First-principles data

We ran vdW-DF-cx on Cu2CrO4 in C2/c and found that its near-Fermi-level density of states (DOS, window half-width ≈ 0.4 eV) is 0.723 states/eV per atom.
We ran PBE+U on NiPbK6O5 in P-1 and found that its average volume per atom is 23.0 Å^3/atom.
We ran revPBE on Cr3Si in Fm-3m (under biaxial strain of +1% in the (110) plane) (remark: doubtful) and found that its near-Fermi-level density of states (DOS, window half-width ≈ 0.2 eV) is 0.621 states/eV per atom, its average band velocity magnitude at E_F is 2.674 10⁵ m/s, its spin polarization P close to the Fermi level is -45.13 % and its largest local spin magnetic moment μ_spin is 1.365 μB.
When SnHfO4 in Cmmm (uniaxial [001] strain of +2.4%, laterally clamped) is calculated with DFT-PBEsol, the strain energy E_s is 8.950 meV per atom and the uniaxial stress σ (positive in tension) is 9.900 GPa.
When Hf2ZrSSe5 in P3m1 is calculated with rev-vdW-DF2 (remark: doubtful: it includes the strain energy of another functional's geometry), the E_form is -1.45 eV per atom.
When Zn4STe2Se in Pmm2 is calculated with DFT-r2SCAN, the average volume per atom is 24.7 Å^3/atom.
When SiO2 in Ima2 ((001)-plane biaxial strain: +1.5%, cell clamped out of plane) is calculated with Tersoff (force field), the strain energy E_s is 4.155 meV per atom and the ⟨σ_∥⟩ (tension positive) is 2.322 GPa.
We ran DFT-PBE on NbV2IrO8 in C2/m and found that its near-Fermi-level density of states (DOS, window half-width ≈ 0.4 eV) is 0.387 states/eV per atom, its spin polarization P close to the Fermi level is 80.32 % and its largest local spin magnetic moment μ_spin is 1.010 μB.
We ran MACE-MPA-0+D3(BJ) (machine-learned potential) on PbHfSr2O6 in P4/m and found that its lowest optical phonon frequency at Γ (imaginary shown as negative) is -38.38 cm-1.
We ran DFT-PBEsol on Ni3Fe2Mn in P2/m (under biaxial strain of -2.25% in the (001) plane) and found that its longest Mn bond length in the first coordination shell is 2.481 Å and its strain perpendicular to the (001) plane is 0.766 %.
We ran DFT-r2SCAN on a 2D slab of TiSTe (uniaxial strain ε_xx = +1%, x ∥ shortest lattice vector) and found that its strain energy E_s is 0.677 meV per atom and its 2D uniaxial stress σ (positive in tension) is 0.609 N/m.
We ran HSE03 on Cs2SnBrClI4 in I4mm (+1.5% biaxial strain in the (001) plane) and found that its theoretical energy band gap is 1.24 eV.
We ran MACE-MPA-0 (machine-learned potential) on LuIn2Bi2As in P-6m2 (remark: doubtful: it includes the strain energy of another functional's geometry) and found that its E_form is -0.16 eV per atom.
We ran DFT-PBE on Zn8S7Se in P3m1 (-1.5% biaxial strain in the (0001) plane) and found that its strain energy E_s is 4.761 meV per atom and its ⟨σ_∥⟩ (tension positive) is -2.244 GPa.
We ran DFT-PBE on Au2Pt in I4/mmm and found that its near-Fermi-level density of states (DOS, window half-width ≈ 0.2 eV) is 0.450 states/eV per atom, its average band velocity magnitude at E_F is 7.690 10⁵ m/s, its direction-averaged ω_p is 6.821 eV, its basal-plane Drude plasma energy ħω_p is 7.024 eV, its ħω_p,c is 6.397 eV and its direction-averaged ρλ is 8.996 10⁻¹⁶ Ω m².
When In7N2P3As2 in Cm is calculated with GFN1-xTB (tight binding), the average volume per atom is 23.5 Å^3/atom.